Simulation summary

According to r2SCAN meta-GGA, the (001) surface of TaNi3 (space group Pmmn) (no spin) has a surface formation energy of 2.43 J/m².
At the HSE06 hybrid DFT level, Au₂BaO₈Sr₄ (space group I4/mmm) shows a calculated band-gap energy of 3.01 eV.
According to r2SCAN meta-GGA, KSi2N3 (space group Cmc21) has a volumetric mass density of 3.40 g cm⁻³, an energy above the lowest-energy combination of other phases of 21 meV per atom and an atomization energy per atom of 5.21 eV/atom.
At the r²SCAN+rVV10 level, LiO₆TaTe (space group P4̄2₁m) shows a modulus of rigidity (G) of 65 GPa and a Young's modulus of elasticity of 162 GPa.